Computed values

crystal  space group  theory  calculated Eg (direct) [eV]
Pd3Se4Tl2  Fmmm, No. 69  HSEsol  0.938